Calculated properties

N DB with three Ga back bonds near the Si3N4/GaN interfaces on the polar faces, 0.9 Å into the GaN from interface 2, the N face, (000-1), of GaN against Si3N4, total charge 0, reaction: N• + H2 → N-H + H by DFT-r2SCAN (remark: one path at one site in one model; the released atom ends up bonded, not free; an end point may not be fully relaxed; not checked against measurements) => forward activation energy 0.26 eV, activation energy of the reverse reaction 0.86 eV, reaction energy, ΔE -0.60 eV
Si DB backed by three O atoms near the Si(110)/SiO2 interface, 4.3 Å into the amorphous SiO2 from interface 2, total charge 0, reaction: Si• + H2 → Si-H + H by r2SCAN+rVV10 (remark: one path at one site in one model; the reactants have a lower arrangement; the same calculation in HSE06 missed its lab check) => forward activation energy 0.22 eV
regular Si-O bonding site near the all-amorphous interface of HfO2 on SiO2, 1.3 Å into the amorphous SiO2 from interface 1, total charge 0, reaction: Si-O + HF → Si-F + H-O by r2SCAN+rVV10 (remark: one path at one site in one model; an end point may not be fully relaxed; more than one step, with one saddle converged; the path dips below its start; not checked against measurements) => forward activation energy 1.29 eV
oxygen vacancy near the a-SiO2/a-InGaZnO4 interface (model 2), 2.1 Å into the amorphous InGaZnO4 from interface 2, total charge +2, reaction: H in the O vacancy + H on a nearby anion → the vacancy + H2 by HISS (remark: one path at one site in one model; an end point may not be fully relaxed; not checked against measurements) => forward activation energy 1.13 eV, activation energy of the reverse reaction 0.09 eV, reaction energy, ΔE 1.04 eV
an O vacancy near the interface of amorphous Al2O3 on amorphous InGaZnO4, 1.2 Å into the amorphous Al2O3 from interface 1, total charge +1, reaction: H in the O vacancy → the vacancy + H on a nearby anion by HISS (remark: one path at one site in one model; the reactants have a lower arrangement; not checked against measurements) => forward activation energy 2.14 eV
ordinary C–C bond in the vicinity of the interface of SiO2 with the polar surfaces of 4H-SiC (model 4), 1.1 Å into the 4H-SiC from interface 1, the Si face, (0001), of 4H-SiC against SiO2, total charge +1, reaction: among the atoms of C-H-C, a step that breaks C-H and forms C-C and O-H by DFT-r2SCAN (remark: one path at one site in one model; a more direct path may be much lower; not checked against measurements) => forward activation energy 1.57 eV
an As dangling bond (backed by one As, one Ga and one In) near the interface of Al2O3 on As-terminated In0.5Ga0.5As(001), 1.3 Å into the In0.5Ga0.5As from interface 1, the upper As-terminated (001) face of In0.5Ga0.5As against Al2O3, total charge +1, reaction: As-H + H in a bond of the channel → bare As + H2 by HISS (remark: one path at one site in one model; the bonds that change differ from those named; the reactants have a lower arrangement; a lower spin state wasn't relaxed; not checked against measurements) => forward activation energy 2.14 eV, reaction energy, ΔE 1.26 eV
Ge dangling-bond centre with two Ge and one Si neighbours near the interface of SiO2 and relaxed Si0.25Ge0.75(001), 0.5 Å into the Si0.25Ge0.75 from interface 2, total charge +1, reaction: Ge-H + H on an anion → bare Ge + H2 by HISS (remark: one path at one site in one model; the same calculation in HSE06 missed its lab check) => forward activation energy 0.53 eV, activation energy of the reverse reaction 0.24 eV, reaction energy, ΔE 0.29 eV
oxygen vacancy near the a-Al2O3/a-In3GaZn2O8 interface, 5.2 Å into the amorphous Al2O3 from interface 1, total charge +2, reaction: H in the O vacancy + H on a nearby anion → the vacancy + H2 by DFT-HSE06 (remark: one path at one site in one model; an end point may not be fully relaxed; may include a change elsewhere in the stack; the path dips below its start; not checked against measurements) => forward activation energy 2.11 eV, reaction energy, ΔE 1.01 eV
SiO2 on Si0.75Ge0.25(001) strained to the silicon lattice, Si dangling bond (backed by two Si and one Ge, a model of the Pb1 centre) near the interface, 1.0 Å into the Si0.75Ge0.25 from interface 1, total charge 0, reaction: Si-H + HF → Si-F + H2 by DFT-r2SCAN (remark: one path at one site in one model; the reactants have a lower arrangement; not checked against measurements) => forward activation energy 1.51 eV
near-interfacial nitrogen vacancy in the Al2O3/Al0.25Ga0.75N(0001) system, 4.0 Å into the Al0.25Ga0.75N from interface 1, the Ga face, (0001), of Al0.25Ga0.75N against Al2O3, total charge +2, reaction: H in the N vacancy → the vacancy + H on a nearby anion by HISS (remark: one path at one site in one model; not checked against measurements) => forward activation energy 2.60 eV
an O vacancy near the interface of amorphous HfO2 on monolayer WSe2, 2.0 Å into the amorphous HfO2 from interface 1, total charge 0, reaction: the O vacancy + H2 → 2 H on its cations by RPBE (remark: one path at one site in one model; the start was held apart, and is no minimum; the H2 is bound to the site; a doubtful saddle; no saddle lies above both ends; not checked against measurements) => forward activation energy 0.00 eV
oxygen vacancy near the a-HfO2/a-In2O3 interface, 1.3 Å into the amorphous In2O3 from interface 1, total charge +1, reaction: H in the O vacancy → the vacancy + H on a nearby anion by HISS (remark: one path at one site in one model; may include a change elsewhere in the stack; not checked against measurements) => forward activation energy 1.72 eV
an O vacancy near the interface of Al2O3 on Si(001), 0.2 Å into the amorphous Al2O3 from interface 1, the upper (001) face of Si against Al2O3, total charge 0, reaction: among the atoms of the O vacancy + H2, a step that breaks Si-Si, Al-O, O-Al, O-Al and H-H and forms Si-H, Si-H, Si-H and Al-H by DFT-r2SCAN (remark: one path at one site in one model; a more direct path may be much lower; not checked against measurements) => forward activation energy 1.73 eV, activation energy of the reverse reaction 1.20 eV
Si dangling-bond defect of the Si_2O≡Si type near the interface of HfO2 on Si(001), 0.6 Å into the Si from interface 2, the lower (001) face of Si against HfO2, total charge 0, reaction: Si-H → bare Si + H in a nearby bond by DFT-HSE06 (remark: one path at one site in one model; this method missed its lab check) => forward activation energy 2.67 eV, activation energy of the reverse reaction 0.51 eV, reaction energy, ΔE 2.16 eV
an O vacancy near the interface of amorphous HfO2 on amorphous In3GaZn2O8, 6.3 Å into the amorphous In3GaZn2O8 from interface 2, total charge 0, reaction: the O vacancy + H2 → 2 H on its cations by r2SCAN+rVV10 (remark: one path at one site in one model; may include a change elsewhere in the stack; not checked against measurements) => forward activation energy 0.68 eV, activation energy of the reverse reaction 1.01 eV, reaction energy, ΔE -0.33 eV